Calculated properties

LiRh [Pm-3m] was studied in r²SCAN, where its net magnetization equals 0.18 μ_B/atom.
BaCa(SO4)2 [P-3m1] was studied in r²SCAN, where its net magnetization equals 0.00 μ_B/atom.
NiCu3Sb2 [P-4m2] was studied in r²SCAN, where its net magnetization equals 0.00 μ_B/atom.
SrTcCoSi2 [P4/nmm] was studied in r²SCAN (remark: the magnetic order is undecided), where its net magnetization equals 0.10 μ_B/atom.
Within r²SCAN, WFe4Al3 [Im-3m] (remark: the magnetic order is undecided) is found to have a net magnetization of 0.10 μ_B/atom.
Within r2SCAN+rVV10, Na4MoO5 [C2/m] is found to have a net magnetization of 0.00 μ_B/atom.
Within r²SCAN, K3PdO3 [P-1] is found to have a net magnetization of 0.00 μ_B/atom.
CsInBr2 [Amm2] was studied in r²SCAN, where its net magnetization equals 0.00 μ_B/atom.